Simulation summary

compound, space group, functional, largest atom-resolved magnetic moment [μ_B], saturation magnetisation μ_0M_s [T], absolute DOS spin polarization at E_F [%], ferromagnetic stabilization energy relative to the lowest competing magnetic order [meV per magnetic atom]
Bi2Fe, Pnnm, DFT (r2SCAN), 2.53, 0.33, 6, 10